First-principles data

[r2SCAN shifted to the HSE06 gap] BaAgScF6 [P-31c]: lowest photon energy with direct absorption coefficient α_dir ≥ 1 μm⁻¹ = 6.58 eV, calculated absorption edge offset above E_g = 1.35 eV, lowest photon energy with direct absorption coefficient α_dir ≥ 10 μm⁻¹ = 8.45 eV, α at 589 nm (direct transitions only) = 0.00 per μm, ideal solar cell efficiency for a 0.5 μm thick absorber with direct absorption only = 0.0 %
[r2SCAN shifted to the HSE06 gap] Ba2AcSbO6 [R-3]: lowest photon energy with direct absorption coefficient α_dir ≥ 1 μm⁻¹ = 6.03 eV, calculated absorption edge offset above E_g = 0.62 eV, lowest photon energy with direct absorption coefficient α_dir ≥ 10 μm⁻¹ = 6.31 eV, α at 589 nm (direct transitions only) = 0.00 per μm, ideal solar cell efficiency for a 0.5 μm thick absorber with direct absorption only = 0.0 %
[r2SCAN+rVV10 shifted to the HSE06 gap] C20H32Ag2N6O6P2 [P-1]: lowest photon energy with direct absorption coefficient α_dir ≥ 1 μm⁻¹ = 3.82 eV, calculated absorption edge offset above E_g = 0.24 eV, lowest photon energy with direct absorption coefficient α_dir ≥ 10 μm⁻¹ = 4.54 eV, α at 589 nm (direct transitions only) = 0.00 per μm, ideal solar cell efficiency for a 0.5 μm thick absorber with direct absorption only = 0.4 %
[r2SCAN+rVV10 shifted to the HSE06 gap] triclinic C11H16ClN3O6S2 [P-1, #2]: lowest photon energy with direct absorption coefficient α_dir ≥ 1 μm⁻¹ = 4.22 eV, calculated absorption edge offset above E_g = 0.00 eV, lowest photon energy with direct absorption coefficient α_dir ≥ 10 μm⁻¹ = 4.24 eV, α at 589 nm (direct transitions only) = 0.00 per μm, ideal solar cell efficiency for a 0.5 μm thick absorber with direct absorption only = 0.0 %
[r2SCAN+rVV10 shifted to the HSE06 gap] monoclinic KSn(C2O4)F [P2_1/c, #14]: lowest photon energy with direct absorption coefficient α_dir ≥ 1 μm⁻¹ = 3.82 eV, calculated absorption edge offset above E_g = 0.13 eV, lowest photon energy with direct absorption coefficient α_dir ≥ 10 μm⁻¹ = 4.00 eV, α at 589 nm (direct transitions only) = 0.00 per μm, ideal solar cell efficiency for a 0.5 μm thick absorber with direct absorption only = 0.2 %
[r2SCAN+U shifted to the HSE06 gap] orthorhombic CsScVF6 [Imma, #74]: lowest photon energy with direct absorption coefficient α_dir ≥ 1 μm⁻¹ = 3.18 eV, calculated absorption edge offset above E_g = 0.41 eV, lowest photon energy with direct absorption coefficient α_dir ≥ 10 μm⁻¹ = 3.55 eV, α at 589 nm (direct transitions only) = 0.00 per μm, ideal solar cell efficiency for a 0.5 μm thick absorber with direct absorption only = 2.9 %
[r2SCAN+rVV10 shifted to the HSE06 gap] RbMgScBr6 [P-31c]: lowest photon energy with direct absorption coefficient α_dir ≥ 1 μm⁻¹ = 4.76 eV, calculated absorption edge offset above E_g = 0.01 eV, lowest photon energy with direct absorption coefficient α_dir ≥ 10 μm⁻¹ = 4.82 eV, α at 589 nm (direct transitions only) = 0.00 per μm, ideal solar cell efficiency for a 0.5 μm thick absorber with direct absorption only = 0.0 %
[r2SCAN+rVV10 shifted to the HSE06 gap] monoclinic C13H14N4OS [P2_1, #4]: lowest photon energy with direct absorption coefficient α_dir ≥ 1 μm⁻¹ = 3.85 eV, calculated absorption edge offset above E_g = 0.04 eV, lowest photon energy with direct absorption coefficient α_dir ≥ 10 μm⁻¹ = 3.87 eV, α at 589 nm (direct transitions only) = 0.00 per μm, ideal solar cell efficiency for a 0.5 μm thick absorber with direct absorption only = 0.2 %